Computed values

Mn2V2O7 in P-1, neutral V vacancy, 66-atom cell
functional: DFT-r2SCAN
total spin magnetic moment of the cell: 55 μ_B
highest spin magnetic moment among all atomic sites: 4.190 μ_B

K<sub>3</sub>RbCd<sub>2</sub>Cl<sub>4</sub>Br<sub>4</sub> in Amm2, No. 38
functional: DFT-PBEsol
formation energy: -1.57 eV atom⁻¹

Pd8GaGe2 in Immm
functional: DFT-PBEsol
DOS within ~0.4 eV of E<sub>F</sub>: 0.361 states/eV per atom
Hill-averaged shear modulus G<sub>H</sub>: 56.80 GPa
Young's modulus (Voigt–Reuss–Hill average): 154.2 GPa
VRH Poisson's ratio: 0.357

Ag<sub>5</sub>In in R32, No. 155
functional: DFT-HSE06
DOS within ~0.4 eV of E<sub>F</sub>: 0.226 states/eV per atom

Ag<sub>2</sub>HgGeS<sub>3</sub>Te in Cm, No. 8
functional: DFT-PBEsol
calculated HOMO-LUMO gap: 0.000 eV

zirconium tetrafluoride, neutral F monovacancy in a sheet, 40-atom host supercell
functional: DFT-PBEsol
thickness d from the bottommost to the topmost atom: 2.414 angstrom
average outward movement of the atoms coordinating the defect site: 0.253 angstrom
largest host-atom relaxation distance: 0.547 angstrom

Ga<sub>3</sub>AlBAs<sub>5</sub>(010) surface in Cm, No. 8, 5.8 Å slab
functional: DFT-HSE06
calculated E<sub>g</sub>: 0.67 eV

TiAuCuIn in F-43m, (110) surface, 9.0 Å film
functional: vdW-DF2
WF: 4.48 eV

Pt4Ni5 in I4/mmm, (100) surface, 3.9 Å film
functional: SevenNet-0 (machine-learned potential)
E<sub>surf</sub>: 2.17 J m-2

In<sub>3</sub>Al<sub>3</sub>PAs<sub>5</sub> in P1, No. 1, P-site Sn, 1 in every 4 substituted
functional: DFT-HSE06
remark: doubtful: it includes the strain energy of another functional's geometry
substitution energy: 2.41 eV

MgLa<sub>2</sub>Y(100) surface in C2/m, No. 12, 10.5 Å slab
functional: DFT-PBEsol
E<sub>surf</sub>: 0.92 J m-2

VZrCN in R-3m, No. 166
functional: DFT-PBEsol
bulk elastic modulus: 280 GPa

Y2Ag2Ga3 in C2/m
functional: DFT-r2SCAN
calculated E<sub>g</sub>: 0.00 eV

Sc4CSb2 in I4/mmm, neutral Sc vacancy (10-fold site), 35-atom cell
functional: DFT-HSE06
DOS within ~0.4 eV of E<sub>F</sub>: 0.554 states/eV per atom

CaZn<sub>2</sub>TeO<sub>6</sub> in R3, No. 146
functional: DFT-PBEsol
formation energy: -1.74 eV atom⁻¹

Sr<sub>2</sub>Zn<sub>2</sub>GeSn(11-20) surface in P-6m2, No. 187, 4.5 Å slab
functional: HSE12
calculated E<sub>g</sub>: 0.88 eV